Calculated properties

Task: estimate the HSE06 result for carbon replacing oxygen neighboring an oxygen vacancy defect in m-hafnium dioxide (on the O site with 4 Hf neighbours at a mean 2.20 Å and the O site with 3 Hf neighbours at a mean 2.08 Å, net spin 1 μB at charge +3 and 0 μB at charge +2, in a metastable form at charge +3) (remark: it has rearranged away from the named sites; one charge is never the lowest (negative U); such values missed their lab check).
Answer: emission width at 0 K (electron capture at charge +3) 0.47 eV

Task: estimate the HISS result for Ga on Si's site near the interface of Si3N4 on the polar faces of GaN (4.0 Å into the amorphous Si3N4 from interface 1, the Ga face, (0001), of GaN against Si3N4, at a site bonded to 4 N, Fermi level at the VBM of GaN, against α-Ga and Si) (remark: one site in one model; a hybrid's energy for a metal is a doubtful reference; not checked against measurements).
Answer: formation energy (charge 0) 4.26 eV and formation energy (charge -1) 5.32 eV

Task: estimate the ωB97M-V/SMD//B3LYP-D4 result for the HO2⁻-mediated cleavage of the Si-N bond of the silicon nitride cluster model Si(NHSiH3)F2-NHSiH3 in water, the O-O bond of HO2⁻ staying intact (3 further explicit waters, etchant at 1 mol/L, associative path) (remark: this method missed its lab check; ωB97M-V's Si-N barriers are far below those from measured etch rates).
Answer: Gibbs energy barrier at 25 °C (largest rise from the reactants or any minimum reached first) 46.4 kJ/mol and log10 of the Eyring rate per bond in s⁻¹ (25 °C, 1 mol/L of etchant) 4.7

Q: What does r2SCAN on HSE06 geometries give for carbon replacing oxygen neighboring lanthanum replacing hafnium in ordered Hf0.5Zr0.5O2 (Pc) (polar orthorhombic phase, Hf and Zr in alternate (001) planes, charge 0, spin 1/2, on the O site with 2 Hf and 2 Zr at a mean 2.19 Å, about C1 symmetry, nucleus: O with 2 Hf at 2.13 to 2.24 Å and 2 Zr at 2.17 to 2.41 Å, 2.55 Å from the atom with the most spin) (remark: this charge is never the stable one; in a test radical the isotropic part was over 25% off the all-electron value)?
A: The isotropic ¹⁷O hyperfine coupling a is -19.6 MHz and the axial ¹⁷O hyperfine coupling b (A∥ = a + 2b) is -7.28 MHz.

Task: estimate the r2SCAN+rVV10 + harmonic transition-state theory on rescaled r2SCAN geometries and vibrations result for Br migration by the interstitial mechanism in VSi2 (P6222) (at rest Br takes a site of Si and pushes that atom out, in the slowest direction, along [001]) (remark: not checked against measurements; the lowest interstitial has a host atom off its site, which may take a high barrier to reach; in the undisturbed crystal it would dissolve less, bind to vacancies much more strongly and perhaps move faster; the small cell strains the saddle, raising its energy; most of the impurity would be trapped at vacancies, so a measured diffusivity would be lower).
Answer: log10 of the diffusivity in m²/s (100 °C) -33.0, log10 of the diffusivity in m²/s (400 °C) -21.8, log10 of the diffusivity in m²/s (800 °C) -16.6, activation energy of diffusion (Arrhenius slope at 400 °C) 1.87 eV and log10 of the diffusion prefactor D0 in m²/s (400 °C) -7.8

Task: estimate the one-shot HSE06 on r2SCAN+rVV10 orbitals and geometries result for an isolated slab with 5 metal-atom layers built from bulk non-polar Pbcn ZrO2 in the (111) orientation (indexed on a 5.0 × 5.6 × 5.2 Å cell, with 2 × (O replaced by NH) on each face per 48 Å² cell) (remark: not checked against measurements; the Pbcn crystal isn't quite a minimum; the bare film is only metastable; it may have no barrier to the lower form; sensitive to the arrangement of H; only metastable).
Answer: change in ionisation energy from the bare film (from the bulk band edge, mean of both faces) -0.59 eV

Q: What does r2SCAN on HSE06 geometries give for tin replacing gallium neighboring a nitrogen vacancy defect in gallium mononitride (GaN) (charge +1, spin 1/2, about C1 symmetry, nucleus: Ga with 3 N at 1.92 to 1.94 Å, 3.4 Å from the atom with the most spin) (remark: the isotropic part lacks core polarization; in a test radical the isotropic part was over 25% off the all-electron value)?
A: The isotropic ⁶⁹Ga hyperfine coupling a is 464 MHz and the axial ⁶⁹Ga hyperfine coupling b (A∥ = a + 2b) is 30.7 MHz.

Q: What does r2SCAN give for the nitrogen self-interstitial neighboring the nitrogen self-interstitial in aluminium nitride (AlN) (charge 0, C1 symmetry, local vibrational mode: the 3rd highest of 3)?
A: The isotope shift of the harmonic wavenumber (¹⁵N in place of ¹⁴N at both of the defect's N) is -19.2 cm-1 and the isotope shift of the harmonic wavenumber (¹⁵N in place of ¹⁴N at an N 1.39 Å from the defect's N) is -14.0 cm-1.